Simulation summary

We ran r2SCAN meta-GGA on VRhZn in P4/nmm, No. 129 (-2% biaxial strain in the (001) plane) and found that its relative change in the (001) interplanar spacing is 2.812 %.
We ran HSE06 hybrid DFT on Rb2AuH5 in I4mm, No. 107 (+1.2% biaxial strain in the (001) plane) and found that its relative change in the (001) interplanar spacing is -0.981 %.
When ScInBiO2 in I4mm, No. 107 (-2.4% biaxial strain in the (001) plane) is calculated with r2SCAN meta-GGA, the relative change in the (001) interplanar spacing is 1.401 %.
We ran r2SCAN meta-GGA on CsNaPdH2 in I4mm, No. 107 (-0.75% biaxial strain in the (001) plane) and found that its relative change in the (001) interplanar spacing is 0.302 %.
When LiHg2BSe4 in I-4, No. 82 (-1.5% biaxial strain in the (001) plane) is calculated with r2SCAN meta-GGA, the relative change in the (001) interplanar spacing is 1.813 %.
When LaNi2As2 in I4/mmm (+1.5% biaxial strain in the (001) plane) is calculated with r2SCAN meta-GGA, the relative change in the (001) interplanar spacing is -2.636 %.
When InAl2BN4 in P-42m, No. 111 (+2% biaxial strain in the (001) plane) is calculated with r2SCAN meta-GGA, the relative change in the (001) interplanar spacing is -2.034 %.
We ran r2SCAN meta-GGA on SrCr2C2 in I4/mmm, No. 139 (-0.5% biaxial strain in the (001) plane) and found that its relative change in the (001) interplanar spacing is 0.380 %.
When In2CdF4 in I4/mmm (+3.6% biaxial strain in the (001) plane) is calculated with r²SCAN+rVV10, the relative change in the (001) interplanar spacing is -2.866 %.
When diindium pentatelluride (In2Te5) in I4/m, No. 87 (-1.5% biaxial strain in the (001) plane) is calculated with r2SCAN meta-GGA, the relative change in the (001) interplanar spacing is 0.445 %.
When Au2Cu2SnSb in I4mm, No. 107 (+2% biaxial strain in the (001) plane) is calculated with r2SCAN meta-GGA, the relative change in the (001) interplanar spacing is -2.225 %.
When chalcopyrite zinc tin antimonide (+2.4% biaxial strain in the (001) plane) is calculated with r2SCAN meta-GGA, the relative change in the (001) interplanar spacing is -2.304 %.
When NbPd4 in I4/m (-1.5% biaxial strain in the (001) plane) is calculated with r2SCAN meta-GGA, the relative change in the (001) interplanar spacing is 2.033 %.
When Cd2Hg2ZnS5 in I-4m2, No. 119 (-1% biaxial strain in the (001) plane) is calculated with HSE06 hybrid DFT, the relative change in the (001) interplanar spacing is 1.349 %.
We ran r2SCAN meta-GGA on magnesium boron nitride (Mg3BN3) in P4/mmm, No. 123 (+2% biaxial strain in the (001) plane) and found that its relative change in the (001) interplanar spacing is -0.715 %.
When ordered In0.5Al0.5Sb in P-4m2, No. 115 (+1.6% biaxial strain in the (001) plane) is calculated with HSE06 hybrid DFT, the relative change in the (001) interplanar spacing is -1.597 %.
We ran r2SCAN meta-GGA on InGa2AlP4 in P-42m, No. 111 (+1% biaxial strain in the (001) plane) and found that its relative change in the (001) interplanar spacing is -0.923 %.
We ran HSE06 hybrid DFT on NaAg4Br5 in I4/mmm, No. 139 (-1.6% biaxial strain in the (001) plane) and found that its relative change in the (001) interplanar spacing is 1.750 %.
When Fr2MnI2Cl4 in I4/mmm (+1% biaxial strain in the (001) plane) is calculated with r2SCAN meta-GGA, the relative change in the (001) interplanar spacing is -3.496 %.
We ran r2SCAN meta-GGA on Al2BAs3 in I-4m2, No. 119 (+0.75% biaxial strain in the (001) plane) and found that its relative change in the (001) interplanar spacing is -0.543 %.
We ran r2SCAN meta-GGA on YSc2InN4 in P4/mmm, No. 123 (-1% biaxial strain in the (001) plane) and found that its relative change in the (001) interplanar spacing is 0.660 %.
We ran r2SCAN meta-GGA on CaAl2Te4 in P4/nbm, No. 125 (-1% biaxial strain in the (001) plane) and found that its relative change in the (001) interplanar spacing is 0.367 %.
When SnSi6C in P-42m, No. 111 (+2.4% biaxial strain in the (001) plane) is calculated with r2SCAN meta-GGA, the relative change in the (001) interplanar spacing is -2.147 %.
When tetragonal zircon BVO (+1.5% biaxial strain in the (001) plane) is calculated with HSE06 hybrid DFT, the relative change in the (001) interplanar spacing is -0.877 %.